First-principles data

1. non-crystalline In–Ga–Zn oxide with [In]:[Ga]:[Zn] = 1:2:1, Ga atom (bonded to 6 O at 1.92 to 2.33 Å), quenched sample no. 1, free of defects: r2SCAN (remark: such values missed their lab check; a learned potential made the glass) ⁷¹Ga quadrupolar coupling constant C_Q 20.1 MHz, quadrupolar asymmetry parameter η_Q 0.57
2. α-quartz SiO2(0001) with 9.7 geminal silanols per nm², ordered monolayer of the aminosilane C16H37NSi (O-H* + R-SiMe2(NMe2) → O-SiMe2R* + HNMe2, R = dodecyl), 3.25 molecules per nm², 2 per cell: optB88-vdW on rev-vdW-DF2 geometries (remark: not checked against measurements) energy of reaction per attached molecule starting from the unfunctionalised substrate and the gas (negative if downhill) -1.52 eV
3. hydroxylated m-HfO₂(1̄11) slab with 2.3 singly coordinated and 2.3 bridge-bonded OH groups per nm² of surface, surface O atom (bonded to 3 Hf, and to Mo of the adsorbate; 1.1 Å below the adsorbate-free surface's top heavy atom) beside intact adsorbed MoF6, surface coverage 0.76 nm⁻²: PBEsol ΔSCF on r²SCAN+rVV10 geometries (remark: its lab check passed, but had no case like this; partly dissociated, with a bond stretched by over 18%) O 1s BE (vs. E_vac of the adsorbate-free surface, one-point calibration to experiment) 536.11 eV, oxygen 1s core-electron binding energy shift (ΔCEBE) from the same level in the substrate 0.76 eV
4. SiO₂ on (001) silicon (model 3), Si dangling bond (backed by three Si, a centre of the Pb family) near the interface, at a depth of 0.9 Å in the Si from interface 1: HSE06 (remark: one site in one model) integrated spin density in charge state +1 0.00 μB, d_min of the Si atom (bond to Si, q = +1) 2.281 Å, atomic charge of Si in the intrinsic atomic orbital basis, charge state +1 0.16 e
5. the reaction Ru(C2H5)Cp(CO)2* → Ru(C2H5)(CO)2* + (Cp)* on Ru(0001) precovered with 7.5 NH per nm², 1.59 nm² cell: rev-vdW-DF2 (remark: this method missed its lab check on clean surfaces' barriers) activation barrier relative to the adsorbed reactant 1.75 eV, transition-state level on the energy profile, with the gas-phase reactant as zero -0.08 eV
6. the product complex of the gas-phase reaction Al(CH3CH(CH3)O)(CH3)2 + SiF(OSiH3)3 → Al(CH3)2F + Si(OSiH3)3(OCH(CH3)2), singlet; second reactant: a molecular model of a fluoride; surface modeled: silica: ωB97X-D3(BJ) separation of the silicon and oxygen atoms between which the reaction forms a bond 1.69 Å, Si-O MBO (bond formed on reaction) 0.93
7. Zn on the Al site at the 180° domain boundary on the (101̄0) plane in wurtzite AlN, zigzag inversion domain boundary (IDB*), charge state q = -1, one defect per 93 Å² of wall, planar wall motion: PBEsol on r²SCAN+rVV10 geometries (remark: not checked against measurements) domain-wall motion barrier without the defect, for the same wall area 2.868 eV
8. parallel two-layer stack with GaSe (AbbA sites) below and SnSe₂ (CaB sites) above, anion positions in capital letters, lowest plane first, strained to remove the lattice mismatch: rev-vdW-DF2 with spin-orbit coupling (remark: not checked against measurements) E_VBM − E_vac (top-side vacuum, k at 0.21 of Γ→K) -5.829 eV, share of the VBM partial charge density in layer 1 from the bottom 81 %, share of the VBM partial charge density in layer 2 from the bottom 19 %, CBM at M vs. vacuum (top surface) -5.448 eV, share of the CBM partial charge density in layer 1 from the bottom 2 %, share of the CBM partial charge density in layer 2 from the bottom 98 %
9. a-InGaZnO₄ (low density, 5.53 g/cc), In atom (bonded to 5 O; 3.29 Å from the defect) at an O vacancy holding two H (charge 0; as two H on metals; the missing O was bonded to 1 In, 1 Ga and 1 Zn; nearest metals Zn at 2.6 Å, In at 2.6 Å, Ga at 2.7 Å, Zn at 2.9 Å and Zn at 3.2 Å): HSE06 on r²SCAN geometries (remark: such values missed their lab check, which had only other elements; a learned potential made the glass) C_Q (e²qQ/h) of ¹¹⁵In 265 MHz
10. atomic F adsorbed on bare cubic TaN(100), distorted, coverage 0.65 per nm²: r²SCAN+rVV10 (remark: distant slab atoms move, so it may depend on the cell's size; the thin slab distorts; the surface is metastable, as it has a lower form) shortest bond from adsorbate F to surface Ta 1.91 Å
11. decomposition of adsorbed cyclo[C(CHCH₃)CHCHCHCH] to adsorbed cyclo[C(CHCH₂)CHCHCHCH] and adsorbed H on Si-terminated IrSi(011) (cell axes b < a < c): r²SCAN+rVV10//rev-vdW-DF2 (remark: not checked against measurements) reaction energy for separately adsorbed reactants and products 0.20 eV
12. amorphous Si₃N₄ with 4.3×10¹⁴ cm⁻² NH₂ and 4.3×10¹⁴ cm⁻² NH, dichlorobis(cyclopentadienyl)hafnium adsorbed on a full inhibitor layer of acetylacetone (enol) (bound by Hacac + NH2* → C5H7O2* + NH3; 3.4 per nm²), less one molecule per cell,, simulation cell cross-section 1.16 nm²: r²SCAN+rVV10 (remark: not checked against measurements; one patch of a glass that a learned potential made; the slab has a lower form) molecular adsorption energy (negative if bound) -0.96 eV
13. alpha-NbPd₃, monocrystalline, zero surface specularity, mean over crystallographic orientations: r²SCAN+SOC + a Boltzmann size-effect model (remark: not checked against measurements; its bulk resistivity comes from a calculation that missed its lab check) ρ(295 K) of a square wire, w = h = 5 nm 44.2 μΩ·cm, ρ(295 K) of a square wire, w = h = 10 nm 29.1 μΩ·cm, ρ(295 K) of a square wire, w = h = 20 nm 21.4 μΩ·cm, ρ(295 K) of a square wire, w = h = 50 nm 16.8 μΩ·cm
14. the gas-phase dissociative electron attachment e⁻ + AlEt2Cl → AlEt2 + Cl⁻: r²SCAN-D4//ωB97X-D3(BJ) (remark: not checked against measurements) thermodynamic threshold (T = 0 K) 1.63 eV
15. aqueous reaction H2O + H8O13Si8 (SMILES O[Si]12O[SiH]3O[SiH]4O[SiH]5O[SiH](O3)O[SiH](O[SiH](O5)O[SiH](O4)O1)O2) → H10O14Si8 (SMILES O[SiH]1O[SiH]2O[SiH]3O[SiH](O1)O[SiH]1O[SiH](O3)O[SiH](O2)O[Si](O)(O)O1), un-ionized molecules at 1 M in pure water, without explicit solvation: PBE0-D3(BJ)/SMD//B3LYP-D4 (remark: checked against only a few measurements) change in Gibbs energy on reaction at 25 °C 20.4 kJ/mol
16. Ga(NMe2)3 adsorbed on bare Cu(111), coverage 0.67 × 10¹⁴ cm⁻², molecular state: r²SCAN+rVV10 shortest bond from adsorbate Ga to surface Cu 2.48 Å, shortest bond from adsorbate N to surface Cu 2.07 Å, maximum change in Ga–N bond length upon adsorption 0.161 Å, maximum change in C–N bond length upon adsorption 0.025 Å
17. Pt₂In₃ intermetallic (space group P3̄m1), r2SCAN lattice parameters and atomic positions: r²SCAN+SOC average Fermi velocity 10.6 ×10⁵ m/s
18. Pt(CH₃)(CO)₂* → Pt(CH₃)(CO)* + CO* over the Si-terminated (011) facet of PtSi (b < a < c): rev-vdW-DF2 breaking Pt-C bond distance at the TS 3.06 Å, ν_imag of the transition state (magnitude, slab frozen) 49 cm-1, net charge on the adsorbate at the saddle point (Bader partitioning) -0.72 e, zero-point energy correction to the forward activation energy -0.05 eV
19. (101̄4) surface of NiCl₂ with one extra NiCl₂ unit, reaction Ni(py)* + pyridine(g) → Ni(py)2* (py = pyridine) at the added Ni atom (originally bonded to 4 Cl), 1.44 nm^2 surface supercell: r²SCAN+rVV10 (remark: not checked against measurements) ligand uptake energy (negative = exothermic) -1.12 eV
20. non-crystalline In–Ga–Zn oxide with [In]:[Ga]:[Zn] = 1:3:2, O atom (bonded to 2 Ga and 1 Zn at 1.80 to 2.03 Å), quenched sample no. 4, free of defects: r²SCAN with semicore states (remark: such values missed their lab check; a learned potential made the glass) ¹⁷O quadrupole coupling constant (C_Q) 6.11 MHz
21. α-AlF3 (space group R-3c), interstitial Cl: r²SCAN with HSE06 band edges (remark: a lower state may be missing; the guest may have taken a host atom's site) q_min (lowest stable charge state) -1 e
22. silicon carbide (space group F4̄3m), under [100] uniaxial tensile stress: r2SCAN length of the most stretched Si–C bond at 27.5% tensile strain 2.052 Å, length of the most stretched Si–C bond at 30% tensile strain 2.074 Å, length of the most stretched Si–C bond at 32.5% tensile strain 2.096 Å, length of the most stretched Si–C bond at 35% tensile strain 2.115 Å, length of the most stretched Si–C bond at 37.5% tensile strain 2.136 Å, length of the most stretched Si–C bond at 40% tensile strain 2.151 Å
23. gas-phase dissociative ionization e⁻ + Si(nPr)Cl3 → SiCl3 + nPr⁺ (rearranged) + 2 e⁻: CCSD(T)//ωB97X-D3(BJ) (remark: not checked against measurements) thermodynamic threshold (T = 0 K) 11.22 eV
24. gas-phase dissociative electron attachment e⁻ + SiMe(SiH3) → Si(SiH3)⁻ + CH3: CCSD(T)//ωB97X-D3(BJ) (remark: not checked against measurements) thermodynamic threshold (T = 0 K) 1.27 eV